DFT results

gallium orthoniobate (I-4, No. 82) by r2SCAN+rVV10 → shear modulus 7.3 GPa, Young's modulus 15.7 GPa, Poisson ratio 0.07, density 2.68 g/cm³, hydrostatic bulk modulus 5.0 GPa, universal anisotropy index 5.4
hafnium ruthenium carbide Hf4Ru12C3 (P4/mmm, No. 123) by r²SCAN → mean Bader basin volume (Hf) 12.3 Å³, mean Bader basin volume (Ru) 15.8 Å³, mean Bader basin volume (C) 7.4 Å³
aluminum titanium selenide AlTi4Se8 (F-43m, No. 216) by HSE06 → theoretical least direct gap 1.18 eV
CoRh2Pt6 intermetallic (Fmmm, No. 69) by r²SCAN → states at the Fermi level per eV per atom of its element (Co 3d) 0.63, states at the Fermi level per eV per atom of its element (Rh 4d) 1.40, states at the Fermi level per eV per atom of its element (Pt 5d) 0.78